Computed values

Within r²SCAN, a CuAg<sub>4</sub>(110) slab (I4/m, tetragonal) (thickness t = 13.4 Å) is found to have a work function of 4.12 eV.
Within LDA, a K<sub>3</sub>Cl<sub>2</sub>I(11-20) slab (P-3m1, trigonal) (thickness t = 6.9 Å) is found to have an ionization potential of 5.30 eV.
Within r²SCAN, ordered Hf<sub>0.5</sub>Ti<sub>1.5</sub>Sn (Amm2, orthorhombic) is found to have a density of 8.083 g/cm³, a mean distance to the nearest neighbour of 2.801 Å, a mean distance from Ti to its 11 nearest neighbours of 3.046 Å and a mean distance from Hf to its 11 nearest neighbours of 2.987 Å.
Within PBEsol, a CuNiMo(11-20) slab (P-6m2, hexagonal) (thickness t = 6.1 Å) is found to have a surface energy of 2.82 J/m2.